We ran r2SCAN meta-GGA on V_O–F complex near the a-La₂O₃/a-SiO₂ interface (0.5 Å deep in a-La₂O₃, measured from interface 1) (remark: one site in one model; a metastable level in HSE06; includes a wider rearrangement of the stack; the same calculation in HSE06 missed its lab check) and found that its transition level above valence band of amorphous La2O3 (0/-1) is 1.68 eV.